Computed values

At the r2SCAN level, C2Fe14Ga3Y2 (space group C2/m, no. 12) shows a shortest Fe–C distance of 1.89 angstrom, a dNN(Fe–Fe) of 2.33 angstrom, a shortest Fe–Ga distance of 2.47 angstrom and a shortest Y–C distance of 2.52 angstrom.
According to r2SCAN+rVV10, MoRbS4Tl (space group Cmcm, no. 63) has a shortest Mo–S distance of 2.18 angstrom, a shortest Tl–S distance of 3.12 angstrom and a shortest Rb–S distance of 3.35 angstrom.
According to r2SCAN+U, CoF6MgSn (space group P312, no. 149) has a shortest Mg–F distance of 1.99 angstrom, a shortest Co–F distance of 2.05 angstrom and a shortest Sn–F distance of 2.42 angstrom.
At the r2SCAN+rVV10 level, C11H13N5NiOS4 (space group P21, no. 4) shows a shortest N–H distance of 1.05 angstrom, a shortest C–H distance of 1.08 angstrom, a shortest C–O distance of 1.24 angstrom, a shortest C–N distance of 1.33 angstrom, a shortest C–S distance of 1.70 angstrom and a shortest Ni–S distance of 2.15 angstrom.
According to r2SCAN+U, Na2CoO3 (space group C2/m) has a shortest Co–O distance of 1.86 angstrom and a shortest Na–O distance of 2.20 angstrom.
At the r2SCAN+rVV10 level, Ba2Se4Si (space group P21/c, no. 14) shows a shortest Si–Se distance of 2.27 angstrom and a shortest Ba–Se distance of 3.18 angstrom.
At the r2SCAN level, AlMo4Se8 (space group F-43m, no. 216) shows a shortest Al–Se distance of 2.40 angstrom and a shortest Mo–Se distance of 2.46 angstrom.
According to r2SCAN+rVV10, Br6KRuTl (space group P-31c, no. 163) has a shortest Ru–Br distance of 2.50 angstrom, a shortest Tl–Br distance of 2.87 angstrom and a shortest K–Br distance of 3.19 angstrom.